Computed values

CHGNet 0.3.0+D3(BJ) (machine-learned potential) run on BeMgGe2P4 (I-4, tetragonal), ε_biax = -3.6% in the (001) plane finished: volume per atom = 19.0 Å³ per atom